Computed values

clean Cu(111), reaction Ta(NMe2)5 → Ta(NMe2)4* + NMe2* (Ta(NMe2)5 = pentakis(dimethylamido)tantalum) at a full inhibitor layer of acetylacetone (enol) (bound by Hacac → C5H7O2* + ½ H2; 2.7 per nm²), in-plane cell area 1.48 nm² by r2SCAN+rVV10 (remark: not checked against measurements; a product has no bond to the surface, and might desorb; the inhibitors move aside, over an unknown barrier) => reaction energy from the separated reactants to the adsorbed products 1.02 eV
imidazole adsorbed on amorphous Si2N2O with 1.7 NH2, 3.4 OH and 3.4 NH per nm², coverage 0.85 per nm², intact by ωB97M-V//r2SCAN+rVV10 (remark: not checked against measurements; one small patch, and a learned potential made the glass; the surface is metastable, as it has a lower form) => ΔE_ads (negative means binding) -0.86 eV
melt-quenched amorphous InGaZnO4 (quench rate 3 K/ps), In atom (bonded to 6 O at 2.07 to 2.31 Å), defect-free, melt-quenched sample 2 by r2SCAN with semicore states (remark: such values missed their lab check, which had only other elements; a learned potential made the glass) => ¹¹⁵In quadrupole coupling C_Q (eQV_zz/h) -246 MHz
initially bare wurtzite ZnO(10-10), after replacing 0.7 O per nm² by 2 Cl each, 1.34 nm² cell by HSE06//r2SCAN+rVV10 => vacuum-level shift ΔE_vac from the unmodified surface, with the slab-interior potential as reference 0.33 eV
(2×1) Si0.5Ge0.5(100) with one chlorine atom chemisorbed on each atom of the surface dimers, etch step (*Ge)(*Si)(*SiCl)GeCl + HCl(g) → (*Ge)(*Si)GeCl2 + *SiHCl (HCl breaking the Ge-Si dimer bond), at the Ge that starts bonded to Cl at 2.16, Si at 2.41, Si at 2.47 and Ge at 2.44 Å, whose 2.47 Å bond breaks, 1.22 nm² cell by r2SCAN+rVV10 (remark: one random arrangement of the alloy) => interatomic distance between the newly bonded Ge and Cl atoms in the product 2.17 angstrom, interatomic distance between the newly bonded Si and H atoms in the product 1.49 angstrom
free-standing Hf0.5Zr0.5O2 slab (parent phase: polar orthorhombic Pca21, orientation: (001), cation layers: 6), polar axis c, Hf and Zr in alternate planes, 1×2 cell, with 2 × (OH⁻ added on the positive face and H⁺ added on the negative face), doped with 1 La for Hf and 1 interstitial H per 53 Å² cell, dopants in the outermost cation layer at the polarization's negative face by r2SCAN on r2SCAN+rVV10 geometries (remark: not checked against measurements) => E_sol (from H2O and hexagonal La2O3, releasing m-HfO2) -2.119 eV per La
gas-phase reaction CoCp(C2H4)2 → Co(C2H4)2 + Cp by PBE0-D3(BJ) => d_min(Co-C) to the leaving ligand in the reactant 2.058 angstrom, d_max(Co-C) to the leaving ligand in the reactant 2.092 angstrom, total Wiberg-Mayer bond order to the leaving ligand 1.16, atoms-in-molecules (AIM) charge on the leaving ligand in the reactant -0.27 e, electronic dissociation energy to unrelaxed fragments 412 kJ/mol
added Ru atom in a-Ta2O5, averaged over the lowest-energy site in each cell by PBEsol on r2SCAN geometries (remark: not checked against measurements; a learned potential made the glass) => charge-state transition level (4+/3+) referenced to the VBM 1.17 eV, charge-state transition level (3+/2+) referenced to the VBM 1.65 eV, charge-state transition level (2+/0) referenced to the VBM 2.16 eV
4H-SiC(0001) with a monolayer of H (one on each outermost Si atom), etch step (*C)2SiH2 + H(g) → (*C)SiH3 + *C• (H• breaking the Si-C back bond, from the Si side; once the site has reacted with 1 H2), A_cell = 0.98 nm² by rev-vdW-DF2//r2SCAN+rVV10 (remark: r2SCAN+rVV10 missed its lab check on barriers; a lower path may exist; on the hexagonally stacked one of this polytype's two terraces; semilocal DFT tends to lower or remove radicals' barriers) => E_a (from the adsorbed state) 0.07 eV, TS energy relative to isolated reactants -0.02 eV, overall activation energy (maximum energy increase from any state to any subsequent state) 0.07 eV
GaN [P63mc], ordered alloy with Al on 1 of 4 Ga sites, wurtzite structure, neutral Ga3AlN4 cell of symmetry P3m1, Al fills whole (0001) planes, in tension along [0001], other stresses relaxed by r2SCAN meta-GGA => E_strain at tensile strain ε = 14% 212.1 meV/atom, E_strain at tensile strain ε = 14.5% 224.1 meV/atom, E_strain at tensile strain ε = 15% 235.9 meV/atom, E_strain at tensile strain ε = 15.6% 250.9 meV/atom, E_strain at tensile strain ε = 16.2% 265.8 meV/atom, E_strain at tensile strain ε = 17.5% 293.8 meV/atom
reaction Ru(C6H6)(tmm)(g) + 8 N2O(g) → Ru(s) + C6H6(g) + 4 CO2(g) + 3 H2(g) + 8 N2(g), tmm: trimethylenemethane by optB88-vdW//rev-vdW-DF2 (remark: this method missed its lab check, putting depositions too far uphill) => reaction energy (electronic) -20.42 eV, free energy change of the reaction at 200 °C, 1 bar of each gas -25.92 eV, free energy change of the reaction at 300 °C, 1 bar of each gas -26.88 eV, free energy change of the reaction at 400 °C, 1 bar of each gas -27.87 eV
α-cristobalite SiO2(101) surface with 4.9 single silanol groups per nm², C atom (in C4H11NSi; bonded to 3 H and N; one of 2 alike) of the adsorbed product of the step O-SiMe2(NMe2)* + H → O-SiMe(NMe2)(CH2)* + H2 (earlier: SiMe2(NMe2)2 binds at O-H and loses NMe2 as HNMe2), coverage 0.61 × 10¹⁴ cm⁻² by r2SCAN on r2SCAN+rVV10 geometries (remark: the product may have lower forms) => C Bader charge (ground state) 0.31 e, Bader charge of C with the core hole (hole charge included) -0.78 e, adsorbate's uptake of Bader electrons in response to core ionisation (overstates the charge transfer) 0.08, max–min spread in initial-state C 1s chemical shifts among like atoms 0.33 eV
ruthenium aluminide [Pm-3m], interstitial F (F_i) diffusion, p(F2) = 1 bar, dilute-solution approximation, compound formation neglected by PBEsol + harmonic transition-state theory on rescaled r2SCAN geometries and vibrations (remark: not checked against measurements; rough, as the barrier is comparable to kT) => log10 permeability in atoms/(m·s) at 100 °C 0.2, log10 permeability in atoms/(m·s) at 400 °C 8.1, log10 permeability in atoms/(m·s) at 800 °C 11.9
amorphous Al2O3 with 7.2 F per nm², surface Al atom (bonded to F and 4 O, and to Cl of the adsorbate; 1.8 Å below the adsorbate-free surface's top heavy atom) beside intact adsorbed HCl, coverage 0.90 per nm² by r2SCAN ΔSCF on r2SCAN+rVV10 geometries (remark: its lab check passed, but had no case like this; one small patch, and a learned potential made the glass; the surface is metastable, as it has a lower form; a bond of the surface opens) => ΔBE(Al 2p3/2) vs. the substrate peak 0.75 eV, ΔBE_initial(Al 2p3/2) vs. substrate peak 0.64 eV, Al 2p3/2 XPS shift due to final-state effects, measured from the substrate's own peak 0.11 eV
blue gold (In2Au), after r2SCAN structural relaxation by r2SCAN + Boltzmann transport with a constant mean free path (remark: this method missed its lab check; the bands' parts of the mean Hall coefficient nearly cancel, so unequal scattering could change even its sign) => apparent Hall density at T = 295 K based on the magnitude of the average R_H 10.4 ×10²² cm⁻³, Hall mobility per nanometre of carrier mean free path (T = 295 K) 0.541 cm2/V·s
the gas-phase dissociative ionization e⁻ + SiMe3(iBu) → SiMe3⁺ + iBu + 2 e⁻ by ωB97M-V//ωB97X-D3(BJ) (remark: not checked against measurements) => thermochemical reaction threshold ΔE(0 K) 9.92 eV